| Formula | System | Method | Remark | Result |
|---|---|---|---|---|
| amorphous In-Zn oxide (In:Zn = 5:1) | In atom (bonded to 6 O at 2.11 to 2.42 Å), defect-free, quenched sample 4 | LAK on r2SCAN geometries | such values missed their lab check, which had only other elements; a learned potential made the glass | quadrupole coupling constant C_Q of ¹¹⁵In 173 MHz |
| amorphous mixed oxide of indium, gallium and zinc in the atomic proportions 3:2:1 | In atom (bonded to 5 O; 2.50 Å from the defect) at interstitial H (charge -1; as a hydroxyl; nearest metals In at 2.4 Å, Zn at 2.4 Å, In at 2.5 Å, Ga at 2.6 Å and In at 3.1 Å) | LAK on r2SCAN geometries | such values missed their lab check, which had only other elements; a learned potential made the glass; metals trap two of the electrons, and in HSE06 such forms are almost never as stable as charge +1 | quadrupole coupling constant C_Q of ¹¹⁵In 101 MHz |
| amorphous In2O3 | In atom (with a share of the trapped electrons; neighbours O at 2.08, 2.22 and 2.26 Å; nearest metal In at 2.93 Å; 3.18 Å from the defect) at interstitial H (charge -1; as a hydroxyl; nearest metals In at 2.4 Å, In at 2.6 Å, In at 2.6 Å, In at 2.9 Å and In at 2.9 Å) | HSE06 on r2SCAN geometries | such values missed their lab check, which had only other elements; a learned potential made the glass; it may ionize in a larger cell; metals trap two of the electrons, and in HSE06 such forms are almost never as stable as charge +1; includes a lasting rearrangement of the glass | quadrupole coupling constant C_Q of ¹¹⁵In -467 MHz; electric-field-gradient (EFG) asymmetry η 0.74 |
| amorphous In-Zn mixed oxide with a molar In-to-Zn ratio of 2:1 | In atom (neighbours O at 2.03, 2.10 and 2.14 Å; H at 1.74 Å; nearest metal Zn at 3.25 Å; 1.74 Å from the defect) at an O vacancy holding one H (charge -1; as H on metal; the missing O was bonded to 3 In; nearest metals In at 1.8 Å, In at 2.1 Å, In at 2.7 Å, In at 3.5 Å and In at 3.6 Å) | r2SCAN | such values missed their lab check, which had only other elements; a learned potential made the glass; it may ionize in a larger cell; metals trap two of the electrons, and in HSE06 such forms are almost never as stable as charge +1 | quadrupole coupling constant C_Q of ¹¹⁵In -331 MHz; electric-field-gradient (EFG) asymmetry η 0.26 |
| amorphous In-Ga mixed oxide with a molar In-to-Ga ratio of 3:1 | In atom (bonded to 6 O; 3.79 Å from the defect) at interstitial H (charge +1; as a hydroxyl; nearest metals In at 2.4 Å, In at 2.4 Å, In at 2.8 Å, In at 2.9 Å and In at 2.9 Å) | HSE06 on r2SCAN geometries | such values missed their lab check, which had only other elements; a learned potential made the glass | quadrupole coupling constant C_Q of ¹¹⁵In -354 MHz |
| amorphous In-Ga mixed oxide with a molar In-to-Ga ratio of 2:1 | In atom (bonded to 5 O; 2.54 Å from the defect) at interstitial H (charge -1; as a hydroxyl; nearest metals Ga at 2.4 Å, In at 2.5 Å, In at 2.7 Å, In at 2.7 Å and In at 2.8 Å) | HSE06 on r2SCAN geometries | such values missed their lab check, which had only other elements; a learned potential made the glass; metals trap two of the electrons, and in HSE06 such forms are almost never as stable as charge +1 | quadrupole coupling constant C_Q of ¹¹⁵In -155 MHz |